Simulation summary

Calculations on NaCl-type CaO with 1 Be substituted for Ca per 16 formula units (relaxed to zero stress) with LDA (remark: not checked against measurements) yield an E − [0.937 E(rs-CaO) + 0.063 E(wz-BeO)] of 123.2 meV per formula unit.